Zn2CdMgS4 (P-42m, No. 111) (biaxially strained by +2% in the (001) plane, cell otherwise fixed) was studied in DFT-LDA, where its calculated energy band gap equals 2.00 eV.
Within DD-r²SCANH, Ti2S4Br3Cl (P1, No. 1) (lattice fixed to that of Hf2S4Br3Cl) is found to have a calculated energy band gap of 2.35 eV.
Within r2SCAN meta-GGA, Al3Ga3P2Sb4 (P3m1, No. 156) (-1.5% uniaxial strain parallel to [11-20]) is found to have an E_strained − E_unstrained of 1.589 meV/atom and a uniaxial stress (tension positive) of -1.420 GPa.
Within GGA-PBEsol, Cu3Na2KP2 (R-3m, No. 166) is found to have an enthalpy of formation of -0.33 eV atom⁻¹.
Within r2SCAN meta-GGA, ordered ZnS0.5Te0.5 (P3m1, No. 156) (+1.5% uniaxial strain parallel to [0001]) is found to have an average lateral strain of -0.351 %.
Within GW (G0W0 from HSE06), Sc2Bi3Sb3S12 (R3) is found to have a calculated energy band gap of 2.87 eV.
Within r2SCAN meta-GGA, ZnAgCaSi2 (I-4m2, No. 119) ((001) plane strained biaxially by +1.5%) is found to have an a-axis lattice constant of 4.253 Å, a lattice parameter c of 10.38 Å, a ρ_calc of 4.765 g/cm3, a mean nearest-neighbor separation of 2.597 Å, a shortest bond length from Ca to its first coordination sphere of 3.222 Å and a distance from Ca to its farthest first-shell neighbor of 3.356 Å.
Within r2SCAN meta-GGA, Al4NiCuRh6 (I4/mmm, No. 139) is found to have a near-Fermi-level density of states (DOS, window half-width ≈ 0.4 eV) of 0.505 states/eV per atom, a DOS spin polarization near EF of -26.06 %, a highest Γ-point phonon frequency of the simulation cell of 374.6 1/cm and a maximum local spin moment of 1.157 μB.